Calculated properties

RPBE//rev-vdW-DF2 run on reaction Mo((CH3)3CN)2(N(CH3)2)2* → Mo((CH3)3CN)(N(CH3)2)2* + (CH3)3CN* on Mo(110) precovered with 9.1 NH per nm², 1.75 nm² cell (remark: the layer rearranges into a higher form than its reference, and a lower one may exist; it binds differently on the clean surface) finished: difference in gas-referenced transition-state energy between the covered and clean surfaces (covered − clean) = 5.67 eV
optB88-vdW//rev-vdW-DF2 run on reaction RuCp2* → Ru(cyclo[CCHCHCHCH])(Cp)* + H* on Ru(0001) precovered with 7.5 NH per nm², 1.59 nm² cell (remark: the same calculation in rev-vdW-DF2 missed its lab check on clean surfaces' barriers; it binds differently on the clean surface) finished: difference in gas-referenced transition-state energy between the covered and clean surfaces (covered − clean) = 0.46 eV
rev-vdW-DF2 run on dissociation of adsorbed ZnCl₂ into adsorbed ZnCl and Cl on Zn-precovered Rh(111) (11.9 Zn atoms per nm²), 1.01 nm² cell (remark: this method missed its lab check on clean surfaces' barriers; the surface itself rearranges; the clean surface's value is doubtful) finished: difference in gas-referenced transition-state energy between the covered and clean surfaces (covered − clean) = -1.14 eV